First-principles data

With SevenNet-0 (machine-learned potential), we obtain for ZrRh6Al (P4/mmm) (-2% biaxial strain in the (001) plane) a volume per atom of 14.8 A^3/atom.
With r²SCAN, we obtain for monoclinic PbSn₂CdS₄ (P2/m) a volume per atom of 24.1 A^3/atom.